Crystal & Symmetry & Method & Remark & Result \\
\hline
Ta2Co2RuIrZn2 & P-4m2, No. 115 & DFT-r2SCAN & - & reflectance (450 nm) 48 %; reflectance (550 nm) 49 %; reflectance (633 nm) 49 %; reflectance (650 nm) 49 % \\
ZnZr$_{2}$ & Cmcm, orthorhombic & DFT-r2SCAN & - & plasma frequency 3.29 eV; rms Fermi velocity 3.42 ×10⁵ m/s; resistivity times mean free path 16.6 ×10⁻¹⁶ Ω m²; lowest plasma frequency 2.90 eV; highest plasma frequency 3.54 eV; resistivity times mean free path along best axis 15.2 ×10⁻¹⁶ Ω m² \\
CrFe$_{2}$O$_{4}$ & P4$_{1}$, tetragonal & r²SCAN+U & - & formation energy -1.90 eV/atom \\
C$_{5}$Ta$_{6}$ & C2/m, monoclinic & DFT-r2SCAN & metallic, and in good metals electrons carry most of the heat & electronic thermal conductivity by Wiedemann Franz at 300 K 21 W/(m K); bulk over shear modulus 1.57; longitudinal sound speed 6.05 km/s; transverse sound speed 3.55 km/s; mean sound speed 3.94 km/s; Debye temperature 512 K; minimum lattice thermal conductivity 1.4 W/(m K) \\
C$_{2}$H$_{8}$CdN$_{4}$O$_{8}$Re$_{2}$S$_{2}$ & P$\bar{1}$, triclinic & r²SCAN+rVV10 & - & field gradient Vzz (Cd) 6.84 ×10²¹ V/m²; field gradient's asymmetry (Cd) 0.89 \\
La2NF & R-3m & DFT-r2SCAN & - & daylight through a 10 nm film 68 %; width of hyperbolic range 0.06 eV; mean interband ε2 from 800 to 2500 nm 26 \\
AlMg$_{6}$S$_{8}$ & Fm$\bar{3}$m, cubic & DFT-r2SCAN & - & nearest neighbours (Al–S) 2.44 Å; nearest neighbours (Mg–S) 2.58 Å \\
Ca$_{2}$FeNPd & P4/mmm, tetragonal & DFT-r2SCAN & - & states at the Fermi level per eV per atom of its element (Ca 3d) 0.12; states at the Fermi level per eV per atom of its element (Fe 3d) 0.11; states at the Fermi level per eV per atom of its element (Pd 4d) 0.047; states at the Fermi level per eV per atom of its element (N 2p) 0.040 \\
BiTi$_{6}$Zn & P$\bar{6}$m2, hexagonal & DFT-r2SCAN & - & volume 17.6 Å³/atom \\
CrFeP$_{2}$ & Pmn2$_{1}$, orthorhombic & DFT-r2SCAN & - & electrons per atom (filled shells, Cr 3d) 5.3; band centre from the Fermi level (filled shells, Cr 3d) -2.71 eV; electrons per atom (filled shells, Fe 3d) 6.9; band centre from the Fermi level (filled shells, Fe 3d) -2.56 eV; electrons per atom (filled shells, P 3p) 3.6; band centre from the Fermi level (filled shells, P 3p) -4.83 eV \\
F$_{6}$HKPb & P1, triclinic & DFT-HSE06 & - & theoretical least direct gap 5.36 eV; theoretical band gap with spin-orbit coupling 5.24 eV; theoretical least direct gap with spin-orbit coupling 5.37 eV \\
NaUCl6 & C2/m & r²SCAN+rVV10 & - & sizes of spin moments (with spin-orbit coupling, U) 1.00 μB; net spin moment (with spin-orbit coupling) 0.93 μB per formula unit \\